r2SCAN meta-GGA run on BaSiGe (P2/m), 1 + 1 superlattice finished: formation energy from the elements = -0.50 eV per atom
PET-OMat-S (machine-learned potential) run on Co₂NiPtCu₆ (Pm) finished: formation energy from the elements = 0.03 eV per atom
r2SCAN meta-GGA run on Zr2InAl (Cmmm) finished: formation energy from the elements = -0.44 eV per atom
BEEF-vdW run on Co2PtPdCuSi (Pmm2), 1 + 1 superlattice (remark: doubtful: it includes the strain energy of another functional's geometry) finished: formation energy from the elements = 0.08 eV per atom